Calculated properties

- AgLiF2 (P4/mmm): revPBE+D3(BJ) (remark: doubtful: it includes the strain energy of another functional's geometry) energy relative to the composition-weighted average of AgF and LiF in their Pm-3m forms 158.1 meV per atom